First-principles data

Calculations on an In atom (with a share of the trapped electrons; neighbours O at 2.12, 2.23, 2.25 and 2.28 Å; H at 2.03 Å; nearest metal Ga at 2.76 Å; 1.98 Å from the defect) at an O vacancy with one H 2.8 Å away (charge -1; as H on metal; the missing O was bonded to 3 In and 1 Ga; the metals nearest to the vacant site are Ga at 1.4 Å, In at 2.0 Å, In at 2.5 Å, In at 3.6 Å and Ga at 3.9 Å) in amorphous InGaZnO_x (In/Ga/Zn molar ratio 3/1/1) with LAK ΔSCF on r2SCAN geometries (remark: not checked against measurements; a learned potential made the glass; metals trap two of the electrons, and in HSE06 such forms are almost never as stable as charge +1; without the cell's charged background, about 0.2 eV higher per unit of positive charge) yield an In 3d core-level binding energy shift relative to the In average in the defect-free film of -0.22 eV.
Calculations on the metal atom (of those within 4 Å) whose 1s level changes most at an O vacancy (charge +2) in indium zinc oxide (amorphous, 5 In per 1 Zn) with LAK ΔSCF on r2SCAN geometries (remark: not checked against measurements; a learned potential made the glass; without the cell's charged background, about 0.2 eV higher per unit of positive charge; some sites aren't minima in HSE06; some sites include a lasting rearrangement of the glass) yield a mean shift in In 3d core-electron binding energy (ΔCEBE) across 28 sites where the atom is indium, measured from that element's average in the defect-free film of 0.31 eV, a lower end of the range of In 3d binding-energy shifts ΔEb at 28 In sites (zero at the In mean of the film without defects) of -0.17 eV, a highest In 3d core-level shift among 28 In sites, relative to the mean In 3d binding energy of the defect-free film of 0.75 eV, an average In 3d chemical shift for indium bonded to 4 O (6 sites, relative to the mean indium binding energy in the defect-free film) of 0.55 eV, an average In 3d chemical shift for indium bonded to 5 O (18 sites, relative to the mean indium binding energy in the defect-free film) of 0.26 eV and an average In 3d chemical shift for indium bonded to 6 O (4 sites, relative to the mean indium binding energy in the defect-free film) of 0.13 eV.
Calculations on the nearest metal to an H on metal at interstitial H (charge -1) in amorphous In-Ga-Zn oxide (In:Ga:Zn = 2:1:1) with r2SCAN ΔSCF (remark: not checked against measurements; a learned potential made the glass; without the cell's charged background, about 0.2 eV higher per unit of positive charge; some sites aren't minima in HSE06; some sites include a lasting rearrangement of the glass; most sites probably have a lower form) yield a mean shift in In 3d core-electron binding energy (ΔCEBE) across 14 sites where the atom is indium, measured from that element's average in the defect-free film of -0.18 eV, a lower end of the range of In 3d binding-energy shifts ΔEb at 14 In sites (zero at the In mean of the film without defects) of -0.55 eV, a highest In 3d core-level shift among 14 In sites, relative to the mean In 3d binding energy of the defect-free film of 0.31 eV, a mean core-level binding-energy shift ΔEB of In 3d (3 sites bonded to 4 O and 1 H, zero at the In average of the defect-free film) of -0.30 eV and a mean core-level binding-energy shift ΔEB of In 3d (10 sites bonded to 5 O and 1 H, zero at the In average of the defect-free film) of -0.18 eV.
With HSE06 ΔSCF on r2SCAN geometries, we obtain for an In atom (neighbours O at 2.05, 2.15, 2.35 and 2.47 Å; H at 1.69 Å; nearest metal Ga at 3.12 Å; 1.69 Å from the defect) at an O vacancy holding one H (charge -1; as H on metal; the missing O was bonded to 2 In and 2 Ga; nearest metals Ga at 1.6 Å, Ga at 1.7 Å, In at 2.5 Å, In at 2.9 Å and In at 3.5 Å) in amorphous InGaZnO_x (In/Ga/Zn molar ratio 3/2/1) (remark: not checked against measurements; a learned potential made the glass; metals trap two of the electrons, and in HSE06 such forms are almost never as stable as charge +1; includes a lasting rearrangement of the glass; without the cell's charged background, about 0.2 eV higher per unit of positive charge) an In 3d core-level binding energy shift relative to the In average in the defect-free film of -0.11 eV.
Calculations on an In atom (bonded to 5 O at 2.11 to 2.34 Å; 2.8 Å from the defect's centre; 3.4 Å into the amorphous In2O3 from the interface) at an O vacancy with 2 N in place of 2 O beside it (charge +5; spin moment 1 μB; 0.7 Å into the amorphous In2O3 from the interface) in a stack of HfO2 on In2O3 (both amorphous) with PBEsol ΔSCF on HSE06 geometries (remark: atoms' shifts narrowly missed their lab check; one small model of the interface; the mean of any spin-split line; includes a wider rearrangement of the stack; an unsure alignment; atoms move off their sites; the defect has rebonded away from its first site) yield an In 3d binding energy shift with respect to the same atom without the defect of 0.71 eV.
With LAK ΔSCF on r2SCAN geometries, we obtain for an In atom (with a share of the trapped electrons; neighbours O at 2.08, 2.15, 2.19 and 2.35 Å; nearest metal In at 2.93 Å; 2.26 Å from the defect) at interstitial H (charge -1; as a hydroxyl; nearest metals Zn at 2.2 Å, In at 2.3 Å, In at 2.4 Å, In at 2.6 Å and Zn at 2.7 Å) in indium zinc oxide (amorphous, 2 In per 1 Zn) (remark: not checked against measurements; a learned potential made the glass; it may ionize in a larger cell; metals trap two of the electrons, and in HSE06 such forms are almost never as stable as charge +1; includes a lasting rearrangement of the glass; without the cell's charged background, about 0.2 eV higher per unit of positive charge) an In 3d core-level binding energy shift relative to the In average in the defect-free film of -0.71 eV.
With r2SCAN ΔSCF, we obtain for an In atom (with a share of the trapped electrons; neighbours O at 2.18, 2.24, 2.25 and 2.36 Å; nearest metal In at 3.08 Å; 1.6 Å from the defect) at an O vacancy holding one H (charge -1; as H on metal; the missing O was bonded to 2 In and 2 Ga; nearest metals In at 1.6 Å, In at 2.0 Å, Ga at 2.2 Å, Ga at 3.0 Å and Ga at 3.3 Å) in indium gallium oxide (amorphous, 2 In per 1 Ga) (remark: not checked against measurements; a learned potential made the glass; it may ionize in a larger cell; metals trap two of the electrons, and in HSE06 such forms are almost never as stable as charge +1; includes a lasting rearrangement of the glass; without the cell's charged background, about 0.2 eV higher per unit of positive charge) an In 3d core-level binding energy shift relative to the In average in the defect-free film of -0.74 eV.
With HSE06 ΔSCF on r2SCAN geometries, we obtain for an In atom (with a share of the trapped electrons; neighbours O at 2.15, 2.18, 2.33 and 2.50 Å; H at 2.40 Å; nearest metal Zn at 2.94 Å; 1.75 Å from the defect) at an O vacancy holding one H (charge -1; as H on metal; the missing O was bonded to 1 In and 3 Zn; nearest metals In at 1.7 Å, Zn at 1.9 Å, Zn at 2.0 Å, Zn at 2.2 Å and Zn at 3.1 Å) in amorphous In-Zn oxide (In:Zn = 1:3) (remark: not checked against measurements; a learned potential made the glass; it may ionize in a larger cell; metals trap two of the electrons, and in HSE06 such forms are almost never as stable as charge +1; without the cell's charged background, about 0.2 eV higher per unit of positive charge) an In 3d core-level binding energy shift relative to the In average in the defect-free film of -0.59 eV.
With HSE06 ΔSCF on r2SCAN geometries, we obtain for an In atom (neighbours O at 2.08, 2.10, 2.14, 2.17 and 2.34 Å; nearest metal Ga at 2.98 Å; 2.14 Å from the defect) at an O vacancy (charge +2; the missing O was bonded to 2 In and 1 Ga; nearest metals Ga at 2.0 Å, In at 2.1 Å, In at 2.5 Å, In at 3.0 Å and In at 3.2 Å) in indium gallium oxide (amorphous, 1 In per 2 Ga) (remark: not checked against measurements; a learned potential made the glass; without the cell's charged background, about 0.2 eV higher per unit of positive charge) an In 3d core-level binding energy shift relative to the In average in the defect-free film of 0.67 eV.
With HSE06 ΔSCF on r2SCAN geometries, we obtain for an In atom (neighbours O at 2.11, 2.11, 2.12, 2.18 and 2.19 Å; nearest metal In at 3.24 Å; 2.35 Å from the defect) at an O vacancy (charge +2; the missing O was bonded to 3 In; nearest metals In at 2.2 Å, In at 2.3 Å, In at 2.4 Å, In at 3.1 Å and In at 3.2 Å) in In2O3 with an amorphous structure (remark: not checked against measurements; a learned potential made the glass; without the cell's charged background, about 0.2 eV higher per unit of positive charge) an In 3d core-level binding energy shift relative to the In average in the defect-free film of 0.37 eV.
With LAK ΔSCF on r2SCAN geometries, we obtain for an In atom (neighbours O at 2.05, 2.10, 2.18, 2.25 and 2.30 Å; nearest metal Ga at 3.29 Å; 3.49 Å from the defect) at an O vacancy (charge +2; the missing O was bonded to 3 Ga; nearest metals Ga at 2.2 Å, Ga at 2.2 Å, Ga at 2.8 Å, Ga at 2.9 Å and Ga at 3.5 Å) in indium gallium oxide (amorphous, 1 In per 1 Ga) (remark: not checked against measurements; a learned potential made the glass; without the cell's charged background, about 0.2 eV higher per unit of positive charge) an In 3d core-level binding energy shift relative to the In average in the defect-free film of 0.45 eV.
Calculations on an In atom (neighbours O at 2.05, 2.17, 2.26 and 2.31 Å; H at 1.75 Å; nearest metal Ga at 2.92 Å; 1.75 Å from the defect) at an O vacancy holding one H (charge -1; as H on metal; the missing O was bonded to 2 In and 1 Ga; nearest metals Zn at 1.6 Å, Ga at 1.7 Å, In at 2.3 Å, In at 2.5 Å and In at 3.7 Å) in amorphous InGaZnO_x (In/Ga/Zn molar ratio 1/2/1) with HSE06 ΔSCF on r2SCAN geometries (remark: not checked against measurements; a learned potential made the glass; metals trap two of the electrons, and in HSE06 such forms are almost never as stable as charge +1; without the cell's charged background, about 0.2 eV higher per unit of positive charge) yield an In 3d core-level binding energy shift relative to the In average in the defect-free film of -0.06 eV.
Calculations on an In atom (with a share of the trapped electrons; neighbours O at 2.13, 2.20, 2.24, 2.39 and 2.42 Å; nearest metal Zn at 2.60 Å; 3.0 Å from the defect) at interstitial H (charge -1; as a hydroxyl; nearest metals Zn at 2.5 Å, Zn at 2.5 Å, Zn at 2.6 Å, Zn at 2.7 Å and In at 2.9 Å) in indium zinc oxide (amorphous, 1 In per 5 Zn) with LAK ΔSCF on r2SCAN geometries (remark: not checked against measurements; a learned potential made the glass; it may ionize in a larger cell; metals trap two of the electrons, and in HSE06 such forms are almost never as stable as charge +1; includes a lasting rearrangement of the glass; without the cell's charged background, about 0.2 eV higher per unit of positive charge) yield an In 3d core-level binding energy shift relative to the In average in the defect-free film of -0.61 eV.
With LAK ΔSCF on r2SCAN geometries, we obtain for an In atom (neighbours O at 2.14, 2.16, 2.18, 2.18, 2.21 and 2.37 Å; nearest metal Ga at 2.97 Å; 3.99 Å from the defect) at an O vacancy (charge +2; the missing O was bonded to 3 Ga; nearest metals Ga at 1.4 Å, Ga at 2.2 Å, Ga at 2.4 Å, Ga at 3.4 Å and Ga at 3.5 Å) in indium gallium oxide (amorphous, 1 In per 5 Ga) (remark: not checked against measurements; a learned potential made the glass; the structure isn't a minimum in HSE06; includes a lasting rearrangement of the glass; without the cell's charged background, about 0.2 eV higher per unit of positive charge) an In 3d core-level binding energy shift relative to the In average in the defect-free film of 0.13 eV.
With LAK ΔSCF on r2SCAN geometries, we obtain for an In atom (neighbours O at 2.09, 2.17, 2.18, 2.20, 2.24 and 2.30 Å; nearest metal Ga at 3.13 Å) in amorphous InGaZnO_x (In/Ga/Zn molar ratio 4/1/1) (defect-free, quenched sample 5) (remark: not checked against measurements; a learned potential made the glass) an In 3d core-level binding energy shift relative to the In average in the defect-free film of 0.09 eV.
With r2SCAN ΔSCF, we obtain for an In atom (with a share of the trapped electrons; neighbours O at 2.12, 2.18, 2.25 and 2.54 Å; nearest metal Zn at 3.33 Å; 2.82 Å from the defect) at interstitial H (charge -1; as a hydroxyl; nearest metals Ga at 2.3 Å, In at 2.7 Å, In at 2.8 Å, In at 3.1 Å and Ga at 3.2 Å) in amorphous InGaZnO_x (In/Ga/Zn molar ratio 2/3/1) (remark: not checked against measurements; a learned potential made the glass; it may ionize in a larger cell; metals trap two of the electrons, and in HSE06 such forms are almost never as stable as charge +1; without the cell's charged background, about 0.2 eV higher per unit of positive charge) an In 3d core-level binding energy shift relative to the In average in the defect-free film of -1.33 eV.
With LAK ΔSCF on r2SCAN geometries, we obtain for an In atom (with a share of the trapped electrons; neighbours O at 2.15, 2.18, 2.22 and 2.24 Å; nearest metal Zn at 2.84 Å; 1.71 Å from the defect) at an O vacancy (charge 0; the missing O was bonded to 1 In, 1 Ga and 2 Zn; nearest metals Zn at 1.7 Å, In at 1.7 Å, Zn at 1.8 Å, Ga at 2.4 Å and Ga at 3.6 Å) in amorphous InGaZnO_x (In/Ga/Zn molar ratio 1/4/1) (remark: not checked against measurements; a learned potential made the glass) an In 3d core-level binding energy shift relative to the In average in the defect-free film of -0.18 eV.
With HSE06 ΔSCF on r2SCAN geometries, we obtain for an In atom (with a share of the trapped electrons; neighbours O at 2.13, 2.18 and 2.29 Å; nearest metal Zn at 2.63 Å; 2.85 Å from the defect) at interstitial H (charge -1; as a hydroxyl; nearest metals Ga at 2.3 Å, Zn at 2.4 Å, In at 2.7 Å, Zn at 2.8 Å and In at 2.9 Å) in amorphous InGaZnO_x (In/Ga/Zn molar ratio 5/1/3) (remark: not checked against measurements; a learned potential made the glass; it may ionize in a larger cell; metals trap two of the electrons, and in HSE06 such forms are almost never as stable as charge +1; includes a lasting rearrangement of the glass; without the cell's charged background, about 0.2 eV higher per unit of positive charge) an In 3d core-level binding energy shift relative to the In average in the defect-free film of -0.81 eV.
Calculations on an In atom (neighbours O at 2.05, 2.13, 2.21 and 2.33 Å; H at 1.79 Å; nearest metal In at 3.14 Å; 1.79 Å from the defect) at interstitial H (charge -1; as H on metal; nearest metals In at 1.8 Å, Ga at 2.1 Å, In at 2.7 Å, In at 2.9 Å and In at 3.3 Å) in indium gallium oxide (amorphous, 3 In per 1 Ga) with LAK ΔSCF on r2SCAN geometries (remark: not checked against measurements; a learned potential made the glass; usually not the lowest form at this charge; without the cell's charged background, about 0.2 eV higher per unit of positive charge) yield an In 3d core-level binding energy shift relative to the In average in the defect-free film of -0.22 eV.
With HSE06 ΔSCF on r2SCAN geometries, we obtain for an In atom (with a share of the trapped electrons; neighbours O at 2.13, 2.16, 2.20 and 2.43 Å; nearest metal Zn at 2.80 Å; 2.62 Å from the defect) at interstitial H (charge -1; as a hydroxyl; nearest metals Zn at 2.3 Å, Zn at 2.4 Å, Ga at 2.6 Å, In at 2.6 Å and In at 3.0 Å) in amorphous InGaZnO_x (In/Ga/Zn molar ratio 1/3/2) (remark: not checked against measurements; a learned potential made the glass; metals trap two of the electrons, and in HSE06 such forms are almost never as stable as charge +1; without the cell's charged background, about 0.2 eV higher per unit of positive charge) an In 3d core-level binding energy shift relative to the In average in the defect-free film of -0.42 eV.
With HSE06 ΔSCF on r2SCAN geometries, we obtain for an In atom (neighbours O at 2.07, 2.12, 2.12 and 2.19 Å; H at 1.77 Å; nearest metal Zn at 2.86 Å; 1.77 Å from the defect) at interstitial H (charge -1; as H on metal; nearest metals In at 1.8 Å, Zn at 2.4 Å, Zn at 2.5 Å, In at 2.8 Å and Zn at 3.0 Å) in amorphous InGaZnO_x (In/Ga/Zn molar ratio 2/1/3) (remark: not checked against measurements; a learned potential made the glass; usually not the lowest form at this charge; without the cell's charged background, about 0.2 eV higher per unit of positive charge) an In 3d core-level binding energy shift relative to the In average in the defect-free film of -0.35 eV.
Calculations on an In atom (with a share of the trapped electrons; neighbours O at 2.16, 2.21, 2.23 and 2.26 Å; nearest metal Zn at 2.63 Å; 2.59 Å from the defect) at interstitial H (charge -1; as a hydroxyl; nearest metals Zn at 2.4 Å, Zn at 2.4 Å, Zn at 2.4 Å, Zn at 2.4 Å and In at 2.5 Å) in indium zinc oxide (amorphous, 1 In per 2 Zn) with r2SCAN ΔSCF (remark: not checked against measurements; a learned potential made the glass; it may ionize in a larger cell; metals trap two of the electrons, and in HSE06 such forms are almost never as stable as charge +1; without the cell's charged background, about 0.2 eV higher per unit of positive charge) yield an In 3d core-level binding energy shift relative to the In average in the defect-free film of -0.55 eV.
Calculations on an In atom (with a share of the trapped electrons; neighbours O at 2.22, 2.27, 2.29 and 2.58 Å; H at 2.02 Å; nearest metal Zn at 2.79 Å; 1.53 Å from the defect) at an O vacancy with one H 2.3 Å away (charge -1; as H on metal; the missing O was bonded to 1 In and 3 Zn; the metals nearest to the vacant site are In at 1.5 Å, Zn at 1.7 Å, Zn at 1.9 Å, Zn at 2.4 Å and Zn at 3.4 Å) in amorphous In-Zn oxide (In:Zn = 1:1) with r2SCAN ΔSCF (remark: not checked against measurements; a learned potential made the glass; it may ionize in a larger cell; metals trap two of the electrons, and in HSE06 such forms are almost never as stable as charge +1; without the cell's charged background, about 0.2 eV higher per unit of positive charge) yield an In 3d core-level binding energy shift relative to the In average in the defect-free film of 0.03 eV.
With HSE06 ΔSCF on r2SCAN geometries, we obtain for an In atom (neighbours O at 2.09, 2.18, 2.20, 2.22 and 2.33 Å; H at 1.81 Å; nearest metal Zn at 2.89 Å; 1.81 Å from the defect) at an O vacancy holding one H (charge +1; as H on metal; the missing O was bonded to 2 In and 1 Ga; nearest metals In at 2.0 Å, Ga at 2.0 Å, In at 2.1 Å, Ga at 3.2 Å and Zn at 3.6 Å) in amorphous InGaZnO_x (In/Ga/Zn molar ratio 2/1/2) (remark: not checked against measurements; a learned potential made the glass; includes a lasting rearrangement of the glass; without the cell's charged background, about 0.2 eV higher per unit of positive charge) an In 3d core-level binding energy shift relative to the In average in the defect-free film of -0.15 eV.